Calculated properties

1. AgGaP2Se4S2 [C2]: DFT-LDA alloy formation enthalpy from the C2 parent compounds AgGaP2S6 and AgGaP2Se6 3.070 meV atom⁻¹